DFT results

We ran HSE06 (with PBE's spin-orbit coupling added) on triclinic Rb₂Ag(CN)₂ in P-1, no. 2 (gap: HSE06, wavelength: 589, thickness: 500) and found that its calculated Eg^dir − Eg (with SOC) is 0.04 eV.

When demicheleite-(Cl) (BiSCl) (gap: HSE06, wavelength: 900, thickness: 500) is calculated with HSE06 (with PBE's spin-orbit coupling added), the calculated Eg^dir − Eg (with SOC) is 0.08 eV.